Simulation summary

rock-salt BaO in Fm-3m was studied in first-order quasi-harmonic phonons in HSE06 (with r2SCAN's k-mesh correction), where its volume at 300 K with vibrations by HSE06 equals 21.52 Å³ per atom and its share of the positive part of the expansion at 300 K that modes with a negative Grüneisen parameter cancel, by HSE06 equals 0.00 %.

titanium aluminum carbide 312 MAX phase was studied in first-order quasi-harmonic phonons in HSE06 (with r2SCAN's k-mesh correction), where its volume at 300 K with vibrations by HSE06 equals 12.62 Å³ per atom and its share of the positive part of the expansion at 300 K that modes with a negative Grüneisen parameter cancel, by HSE06 equals 0.00 %.